compound; system; method; remark; I_IR per cell (E ⊥ surface) [km/mol]
clean Si(001)-2×1; "band of the wag of SiH2 bonded to C and Si (mixed with the rock of CH3 bonded to Si; one mode per cell) at the reacting site after the step SiH3CH3(g) → SiH2CH3* + H* (at the two atoms of one dimer (bare Si and bare Si)), 2.4 nm² cell"; r2SCAN+rVV10; "not checked against measurements; this method's intensities are noisy on Si and Ge, and weak ones by twofold or more; the product may have lower forms"; 7.2